DFT results

1. NaLiSeO4 (F-43m): LAK computed minimum direct band gap 3.849 eV
2. LuAl2LaO6 (No. 156): DD-r2SCANH computed minimum direct band gap 5.622 eV
3. Ba2Nb2O7 (C2/m), -3% uniaxial strain along [010]: mBEEF computed minimum direct band gap 5.043 eV
4. In3Cu3SiSe8 (No. 81), on the lattice of Cu3Ga3SiSe8: RS-DDH computed minimum direct band gap 1.508 eV